First-principles data

With r²SCAN+rVV10, we obtain for cubic K9Ga25As20 [P-43m] a shear modulus of 34 GPa and an E-modulus of 84 GPa. Calculations on tetragonal CaMg(CO3)2 [P-4n2] with DFT (r2SCAN) yield a shear modulus of 25 GPa and an E-modulus of 67 GPa. As measured, CaMg(CO3)2 (dolomite, R-3) has a Young's modulus of 116.6 GPa. As measured, CaMg(CO3)2 (trigonal, R-3) has a shear modulus of 45.72 GPa (298 K, Hill average from measured single-crystal stiffnesses, ultrasonic pulse). Calculations on hexagonal Co5Ge [P-62m] with DFT (r2SCAN) yield a shear modulus of 80 GPa and an E-modulus of 212 GPa. With r²SCAN+U, we obtain for orthorhombic V3(BO3)2 [Pnnm] a shear modulus of 67 GPa and an E-modulus of 175 GPa. Calculations on VMoC [P31m] with DFT (r2SCAN) yield a shear modulus of 146 GPa and an E-modulus of 375 GPa. Calculations on tetragonal CoSc5S4 [I4/m] with DFT (r2SCAN) yield a shear modulus of 60 GPa and an E-modulus of 146 GPa. With DFT (r2SCAN), we obtain for PbO2 [Pnma] a shear modulus of 36 GPa and an E-modulus of 88 GPa. With r²SCAN+rVV10, we obtain for IrBiSb [P21/c] a shear modulus of 71 GPa and an E-modulus of 177 GPa.